DFT results

Crystal; Symmetry; System; Functional; Remark; Formation energy E_f [eV]
weberite (Na2MgAlF7); -; neutral vacancy on the Na sublattice (V_Na) (4-fold site), 44-atom cell, from the pure elements; r²SCAN; -; 7.15
Ti6Ni7; R-3m; neutral Ti vacancy (15-fold site), 52-atom cell, Ti-rich; HSE; doubtful: it includes the strain energy of another functional's geometry; 2.94
InGa5P6 (indium gallium phosphide); P2; neutral vacancy on the Ga sublattice (V_Ga) (site 3 of 3), 24-atom cell, from the pure elements; MACE-MPA-0 (machine-learned potential); -; 2.72
W4Cr5; I4/mmm; neutral Cr vacancy (14-fold site), 27-atom cell, Cr-rich; GGA-PBEsol; -; 2.74
Sc2In2GaN5 (scandium indium gallium nitride); Immm; neutral Ga-on-Sc antisite (Ga_Sc), 30-atom cell, from the pure elements; GGA-PBEsol; -; 3.73
Al4 As2 P1 Sb1; Amm2; neutral vacancy on the Al sublattice (V_Al) (next to 2 As and 2 P), 32-atom cell, from the pure elements; vdW-DF2; doubtful: it includes the strain energy of another functional's geometry; 3.86
CdHgZn2Se4 (cadmium mercury zinc selenide); Pmm2; neutral vacancy on the Zn sublattice (V_Zn), 32-atom cell, from the pure elements; DFT-LDA; doubtful: it includes the strain energy of another functional's geometry; 3.21
TiSiGe; Fdd2; neutral Ti vacancy, 36-atom cell, from the pure elements; PET-OMAD-S (machine-learned potential); -; 3.60
Zr-Ti-Pt compound Zr3Ti2Pt3; P63/mcm; neutral Zr interstitial (Zr_i), 32-atom cell, from the pure elements; r2SCAN+D3(BJ)-ATM; -; 2.83
Ge1 In1 N2 Zr4; P-6m2; neutral vacancy on the N sublattice (V_N), 32-atom cell, from the pure elements; BEEF-vdW; doubtful: it includes the strain energy of another functional's geometry; 3.91
Ca6YSe8 (calcium yttrium selenide); Fm-3m; neutral vacancy on the Se sublattice (V_Se) (5-fold site), 30-atom cell, from the pure elements; GGA-PBEsol; -; 0.80
Cr-Pt-Pd compound CrPtPd6; P4/mmm; neutral Pt-on-Pd antisite (Pt_Pd) (site 1 of 2), 32-atom cell, from the pure elements; SevenNet-l3i5 (machine-learned potential); -; -0.20
La3PdGe3 (lanthanum palladium germanide); Imm2; neutral vacancy on the Pd sublattice (V_Pd), 35-atom cell, from the pure elements; GGA-PBEsol; -; 1.78
Cr-Al compound CrAl; Imma; neutral Al-on-Cr antisite (Al_Cr), 36-atom cell, Al-rich; PET-OMat-S (machine-learned potential); -; 0.17
Sc2Hf2N3 (scandium hafnium nitride); P-1; neutral Sc-on-Hf antisite (Sc_Hf), 28-atom cell, from the pure elements; r²SCAN; -; -0.47
CuTl2PbN6O12; Fmmm; neutral Cu-on-Tl antisite, 44-atom cell, from the pure elements; DFT-LDA; doubtful: it includes the strain energy of another functional's geometry; 1.77
MgZn2S3; I-4m2; neutral Mg vacancy, 30-atom cell, from the pure elements; HSE; doubtful: it includes the strain energy of another functional's geometry; 6.48
Cd3 S4 Te1 Zn2; Imm2; neutral vacancy on the Cd sublattice (V_Cd) (site 1 of 3), 30-atom cell, from the pure elements; GGA-PBEsol; -; 1.94
Ba-Ag-In-Ga compound Ba2Ag3In4Ga; P-4m2; neutral vacancy on the Ba sublattice (V_Ba), 30-atom cell, from the pure elements; r²SCAN; -; 3.33
Al6 As1 N1 P4; Pm; neutral vacancy on the P sublattice (V_P) (site 1 of 4), 24-atom cell, from the pure elements; mBEEF; doubtful: it includes the strain energy of another functional's geometry; 3.65
W-Mo-Ru compound WMo2Ru5; Fmm2; neutral Mo-on-W antisite (Mo_W), 32-atom cell, from the pure elements; HSE; doubtful: it includes the strain energy of another functional's geometry; 0.13
Bi1 Ca2 Cd1 Sb1; Cmc21; neutral vacancy on the Cd sublattice (V_Cd), 30-atom cell, from the pure elements; PET-OMat-S+D3(BJ) (machine-learned potential); -; 1.20
As1 F6 Na1 Rb2; Fm-3m; neutral vacancy on the Na sublattice (V_Na), 40-atom cell, from the pure elements; r²SCAN; doubtful: it includes the strain energy of another functional's geometry; 4.60
InAl7PAs7; Cm; neutral As vacancy (site 4 of 5), 32-atom cell, from the pure elements; SevenNet-l3i5 (machine-learned potential); -; 3.73
Hf1 S2 Sn1 Te2; P3m1; neutral vacancy on the Sn sublattice (V_Sn) (next to 6 S), 36-atom cell, from the pure elements; PET-MAD-S 1.6 (machine-learned potential); doubtful: it includes the strain energy of another functional's geometry; 6.59
HfTa4Nb2C7 (hafnium tantalum niobium carbide); C2/m; neutral vacancy on the C sublattice (V_C) (next to 2 Hf, 1 Nb and 3 Ta), 28-atom cell, from the pure elements; DFT-LDA; doubtful: it includes the strain energy of another functional's geometry; 0.99
La2ZrRh4Sb3 (lanthanum zirconium rhodium antimonide); P-4m2; neutral vacancy on the La sublattice (V_La), 30-atom cell, from the pure elements; r²SCAN; -; 3.89
CoRuP2 (cobalt ruthenium phosphide); P21/m; neutral P-on-Co antisite (P_Co), 32-atom cell, from the pure elements; r²SCAN; -; 2.89
MgTi2Rh3; P4/mmm; neutral Mg vacancy, 24-atom cell, from the pure elements; MACE-MPA-0 (machine-learned potential); -; 2.15
Ca-In-Bi compound CaIn2Bi; P4/mmm; neutral Ca interstitial (Ca_i), 32-atom cell, from the pure elements; vdW-DF-C09; doubtful: it includes the strain energy of another functional's geometry; 0.38
La2O (lanthanum oxide); P4/mmm; neutral vacancy on the La sublattice (V_La) (14-fold site), 24-atom cell, La-rich; MACE-MPA-0 (machine-learned potential); -; 1.65
Sc3Ru2IrAl3; P-62m; neutral Ru vacancy, 27-atom cell, from the pure elements; DFT-LDA; doubtful: it includes the strain energy of another functional's geometry; 1.13